Simulation summary

diamond cubic silicon [Fd-3m], defect pair of a substitutional Se impurity and a lattice vacancy, charge 0, spin 1, about C3v symmetry, nucleus: Si with 3 Si at 2.35 to 2.37 Å, with the most spin, mean of 3 alike
functional: r²SCAN on HSE06 geometries
remark: the ground state is unsure; the isotropic part lacks core polarization
isotropic HFCC of ²⁹Si: -242 MHz
anisotropic ²⁹Si hyperfine constant b (A∥ = a + 2b): -17.8 MHz